DFT results

CoSb3 [Im-3], neutral Sb vacancy, 32-atom cell by PBE → net spin moment of the cell 1 μB, largest spin moment on one atom 0.428 μB
SiSe2 [C2/c, monoclinic], phosphorus on the selenium site, 1 of 24 replaced by r2SCAN+D3(BJ) → net spin moment of the cell 1 μB, largest spin moment on one atom 0.331 μB
SiC [P3m1, trigonal], nitrogen on the carbon site (site 2 of 5), 1 of 20 replaced by HSE06 (remark: doubtful) → net spin moment of the cell 0.500 μB, largest spin moment on one atom 0.007 μB
ordered Ga0.5Al0.5N [Cm, monoclinic], neutral nitrogen vacancy (site 1 of 4), in-plane biaxial strain of -3.6%, (100) orientation (parent hexagonal {0001}), 32-atom simulation cell by PBE (remark: doubtful: the moment doesn't fit the electron count, so bands are partly filled on this k-mesh) → net spin moment of the cell 0.540 μB, largest spin moment on one atom 0.030 μB
ordered Si0.5Ge0.375Sn0.125 [Pm, monoclinic], neutral native silicon interstitial, +0.75% biaxial epitaxial strain on (100) (ordered-phase indexing), 32-atom simulation cell by PBEsol → net spin moment of the cell 0.000 μB, largest spin moment on one atom 0.000 μB
ordered In0.5Ga0.5N [P3m1, trigonal], mercury on the gallium site, 1 of 9 replaced by RPBE (remark: doubtful) → net spin moment of the cell 0.000 μB, largest spin moment on one atom 0.000 μB
ordered Sn0.5Si0.5O2 [P21, monoclinic], phosphorus on the oxygen site (site 7 of 8), 1 of 16 replaced by WC → net spin moment of the cell 1 μB, largest spin moment on one atom 0.313 μB
AlN, neutral native aluminum interstitial, 36-site supercell by LDA (remark: doubtful) → net spin moment of the cell 0.180 μB, largest spin moment on one atom 0.027 μB
Sn2ZnCdO6 [R3, rhombohedral], indium on the tin site (site 1 of 2), 1 of 8 replaced by PBEsol (remark: doubtful) → net spin moment of the cell 0.996 μB
Si2CO6 [C2, monoclinic], boron on the carbon site, 1 of 6 replaced by PBE → net spin moment of the cell 1 μB, largest spin moment on one atom 0.196 μB
Si3C5 [P-43m], Al substituting for C (next to 1 C), 1 in 40 by LDA (remark: doubtful: the moment doesn't fit the electron count, so bands are partly filled on this k-mesh) → net spin moment of the cell 0.777 μB, largest spin moment on one atom 0.071 μB
Al2PCl2Br [P2/m, monoclinic], titanium on the aluminum site (next to 2 Br, 1 Cl and 1 P), 1 of 8 replaced by PBE+D3(BJ) → net spin moment of the cell 1 μB, largest spin moment on one atom 0.693 μB
GeSiO4 [Cmmm], neutral Ge vacancy, under +1.6% of biaxial strain in the (001) plane ({001} on the underlying tetragonal axes), 24-atom cell by PBE (remark: doubtful: the moment doesn't fit the electron count, so bands are partly filled on this k-mesh) → net spin moment of the cell 3.646 μB, largest spin moment on one atom 0.490 μB
Al2GaScN4 [P-42m, tetragonal], lead on the aluminum site, 1 of 8 replaced by PBEsol → net spin moment of the cell 0.925 μB, largest spin moment on one atom 0.129 μB
zinc-blende GaP [F-43m], Fe substituting for Ga, 1 in 16 by RPBE (remark: doubtful: the moment doesn't fit the electron count, so bands are partly filled on this k-mesh) → net spin moment of the cell 4.761 μB, largest spin moment on one atom 3.167 μB
Sn3N4 [P31c, trigonal], neutral nitrogen vacancy (site 2 of 4), 28-site supercell by PBE (remark: doubtful) → net spin moment of the cell 0.247 μB, largest spin moment on one atom 0.026 μB